Cleavage fracture along a (100) sheet of O_i defects in copper in Fm3̄m (O coverage 3.92 atoms nm⁻² or 1 per 4 primitive 1×1 cells, no net cell charge, cleavage through a 1.79 Å interlayer gap) was studied in RPBE on rescaled r2SCAN geometries (remark: not checked against measurements), where its change in the rigid work of separation per O atom (from the pure crystal's) equals -1.48 eV, its peak traction (in rigid separation, estimated at r2SCAN's peak opening) equals 13.0 GPa and its relative change in the peak traction (from the pure crystal's, estimated at r2SCAN's peak opening) equals -28.7 %.